Computed values

[r2SCAN+U] Ba3FeO4 (No. 167): formation enthalpy = -2.6 eV/atom
[DFT-r2SCAN] Na2Bi2Al3F17 (No. 12): formation enthalpy = -3.3 eV/atom
[DFT-PBE] NbSb (No. 194): formation enthalpy = -0.1 eV/atom
[DFT-r2SCAN] La2RhAu (No. 38): formation enthalpy = -0.8 eV/atom
[r2SCAN+rVV10] Tl2PbBr4 (No. 122): formation enthalpy = -1.0 eV/atom
[r2SCAN+U] K5V10O4F17 (Cmmm): formation enthalpy = -2.8 eV/atom
[r2SCAN+D4] Cd2P3I (C2/c): formation enthalpy = -0.3 eV/atom
[r2SCAN+U] UNpCl8 (I-4): formation enthalpy = -2.1 eV/atom